Calculated properties

PdAuAl$_4$, thin (101)-oriented layer, parent-cubic {111} orientation, thickness of about 14 Å, with replacement of the outermost aluminum by tin by GGA-PBEsol => DOS near E$_F$ (about ±0.2 eV) 0.452 states/eV per atom
TiAg2Al (Fm-3m) by EAM (force field) => mean atomic volume 17.9 Å^3/atom
Y$_3$Ag$_3$Si$_2$Ge (P-62m), (10-10) face, 6.0-Å-thick slab by GGA-PBEsol => DOS near E$_F$ (about ±0.2 eV) 0.434 states/eV per atom
Ni2Ge (P63/mmc), Al substituting for Ni (14-fold site), 25% Al by r²SCAN => cell length a 4.089 Å, c 5.030 Å, mean dopant-site bond length (CN = 14) 2.662 Å, relative change in volume per atom 5.487 %